{"formula": "Mo", "sg": "Im-3m", "case": "free-standing 1.18 nm thick (111) film, 13 atomic layers, with 5.8 F atoms/nm² adsorbed in an ordered layer on the top face, 300 K, current along [10-1]", "xc": "r²SCAN", "remark": "not checked against measurements", "ballistic conductance per unit width [G₀/nm]": 6.05, "ballistic conductance per unit area [×10¹⁵ S/m²]": 0.396, "ratio of ballistic conductance per cross-sectional area to that of the bulk": 0.344, "σ/σ_bulk in the constant relaxation time approximation with τ = τ_bulk": 0.101, "ballistic conductance relative to the clean film along the same crystal direction": 0.806}
{"formula": "an extra Au atom in amorphous SiO2", "case": "charge -1, Fermi level at mid-gap, mean over cells' lowest sites", "xc": "r²SCAN", "remark": "not checked against measurements; a learned potential made the glass", "solution energy with respect to elemental bulk Au [eV]": 3.81, "solution energy relative to a free Au atom [eV]": 0.39}